Simulation summary

- orthorhombic BiAlO₃ (Pmc2₁, No. 26): HSE06 calculated electronic band gap 3.60 eV
- KTiHF6 (P1): HSE06 calculated electronic band gap 7.14 eV
- trigonal PdSnF₆ (P3̄1c, No. 163): HSE06 calculated electronic band gap 4.19 eV
- orthorhombic KAg₂NbSe₄ (Ama2, No. 40): HSE06 calculated electronic band gap 2.14 eV